## Sr2PdPt (R3m)
DFT-PBEsol results
ΔH_f: -0.54 eV atom⁻¹

## Ta3Ru2In3 (P-62m)
DFT-r2SCAN results
ΔH_f: -0.12 eV atom⁻¹

## rhombohedral CuBa2Si (R3m)
DFT-PBEsol results
ΔH_f: -0.29 eV atom⁻¹

## monoclinic La3Sr3P3TeSe2 (Cm)
DFT-r2SCAN results
ΔH_f: -1.97 eV atom⁻¹

## cubic Rh6Hf2C (Fm-3m)
OFR2 results
remark: doubtful: it includes the strain energy of another functional's geometry
ΔH_f: -0.74 eV atom⁻¹

## monoclinic Au6As3Te2Se (Cm)
DFT-PBEsol results
ΔH_f: 0.04 eV atom⁻¹

## triclinic Ga3InS4Te2 (P1)
PET-OMat-S (machine-learned potential) results
ΔH_f: -0.52 eV atom⁻¹

## monoclinic Cd2Be2Se3S (Cm)
DFT-PBEsol results
ΔH_f: -0.67 eV atom⁻¹